First-principles data

optB86b-vdW gives trigonal Ta₃Nb₂VN₆ (P3) ((0001)-plane biaxial strain: +2.4%) a DOS within ~0.4 eV of E_F of 0.163 states/eV per atom.